β-Si3N4, C interstitial, +3 charge state, S = 1/2, symmetry close to Cs by PBEsol on HSE06 geometries => net spin on all the C atoms 0.49 electrons, net spin on all the N atoms 0.38 electrons, net spin on all the Si atoms 0.13 electrons
4H-SiC in P63mc, vacancy of Si next to interstitial H, 4H polytype, charge -1, spin 1, on the hexagonal site of Si, about C3v symmetry by PBEsol on HSE06 geometries => net spin on all the C atoms 1.81 electrons, net spin on all the H atoms 0.04 electrons, net spin on all the Si atoms 0.15 electrons
m-HfO2, C on the O site paired with the F interstitial, charge state 0, total spin 1/2, O site with CN = 3 (avg. O–Hf 2.08 Å), point group ≈ C1 by HSE06 hybrid DFT (remark: a lower, rearranged state exists) => net spin on all the C atoms 0.68 electrons, net spin on all the F atoms 0.03 electrons, net spin on all the Hf atoms 0.07 electrons, net spin on all the O atoms 0.22 electrons
low quartz (SiO2), C on the Si site paired with Sn on the Si site, defect charge +1, electron spin 1/2, point symmetry ~C1 by DD-PBE0 on HSE06 geometries => net spin on all the C atoms 0.00 electrons, net spin on all the O atoms 1.00 electrons, net spin on all the Si atoms 0.00 electrons, net spin on all the Sn atoms 0.00 electrons
c-Si, substitutional C paired with the H interstitial, charge state 0, total spin 1/2, approximate point group C3v by DD-PBE0 on HSE06 geometries => net spin on all the C atoms 0.06 electrons, net spin on all the H atoms 0.12 electrons, net spin on all the Si atoms 0.82 electrons
zinc-blende SiGe, C on the Si site paired with the H interstitial, ordered alloy, q = 0, S = 1/2, approximately C_3v symmetry by HSE06 hybrid DFT => net spin on all the C atoms 0.06 electrons, net spin on all the Ge atoms 0.62 electrons, net spin on all the H atoms 0.13 electrons, net spin on all the Si atoms 0.19 electrons
β-Ga2O3 in C2/m, No. 12, C on the O site paired with C on the O site, defect charge -1, electron spin 1/2, O site with 3 bonds to Ga averaging 1.87 Å plus O site with 3 bonds to Ga averaging 1.87 Å, symmetry close to C2h by DD-PBE0 on HSE06 geometries => net spin on all the C atoms 0.57 electrons, net spin on all the Ga atoms 0.28 electrons, net spin on all the O atoms 0.15 electrons
rock-salt MgO, C on the O site, charge state 0, total spin 1, approximate point group D3d by DD-PBE0 on HSE06 geometries => net spin on all the C atoms 1.46 electrons, net spin on all the Mg atoms 0.27 electrons, net spin on all the O atoms 0.27 electrons
diamond (C), substitutional Mg, defect charge 0, total spin 1, approximate point group C3v by r2SCAN on HSE06 geometries => net spin on all the C atoms 1.88 electrons, net spin on all the Mg atoms 0.12 electrons
m-ZrO2, C on the O site, charge state +1, total spin 1/2, O site with CN = 3 (avg. O–Zr 2.09 Å), point group ≈ C1 by HSE06 hybrid DFT (remark: this charge is never the stable one) => net spin on all the C atoms 0.62 electrons, net spin on all the O atoms 0.25 electrons, net spin on all the Zr atoms 0.12 electrons